Sc2InN3 [P-3m1] (+1% uniaxial strain along [0001]) was studied in PBEsol, where its calculated energy band gap equals 0.92 eV.
ScZnInO4 [R3m] (-2.4% uniaxial strain along [11-20], other dimensions held) was studied in PBEsol, where its calculated energy band gap equals 1.83 eV.
Within PBEsol, ordered InP0.2As0.8 [I-4m2] is found to have a calculated energy band gap of 0.00 eV.
Within HSE06, ordered ScIn0.5Ga0.5O3 [P-3m1] is found to have a calculated energy band gap of 3.76 eV.
Within GW (G₀W₀@PBE), GaAs (gallium arsenide) is found to have a calculated energy band gap of 1.36 eV. Experiment gives it a band gap of 1.43 eV (zincblende).
Within revPBE, Ni6InSn [P4/mmm] is found to have a calculated energy band gap of 0.00 eV.
Within r²SCAN, ordered AlP0.875As0.125 [R3m] is found to have a calculated energy band gap of 1.60 eV.
Within PBE, LuZrPtAu3 [Cm] is found to have a calculated energy band gap of 0.00 eV.
Within vdW-DF-cx, Hf2TaNb2C5 [C2/m] (+2.25% shear strain between [100] and [010]) is found to have a calculated energy band gap of 0.00 eV.
Co2AgCu [P-6m2] (on the lattice of Co2AgAl) was studied in PBE, where its calculated energy band gap equals 0.00 eV.
Within GW (G₀W₀@PBE), epsilon-iron monosilicide is found to have a calculated energy band gap of 0.29 eV. In the lab, it shows a band gap of 0.06 eV (ε, B20).
GaAlNP [Pmc21] (+0.75% biaxial strain in the (001) plane) was studied in revPBE+D3, where its calculated energy band gap equals 0.28 eV.
In2ScGaO6 [R3] (-0.8% uniaxial strain along [11-20]) was studied in PBE, where its calculated energy band gap equals 2.26 eV.
Within GW (G₀W₀@PBE), CuAgTa2O6 [R32] is found to have a calculated energy band gap of 1.52 eV.
AuAsP2O7 [C2] was studied in PBE0@PBE, where its calculated energy band gap equals 4.41 eV.
Within r²SCAN+D3(BJ), α-quartz silica [P3221] (+2.4% uniaxial strain along [0001]) is found to have a calculated energy band gap of 6.47 eV. Measurements on unstrained SiO2 (quartz, P3121) find a band gap of 9.0 eV (approximate).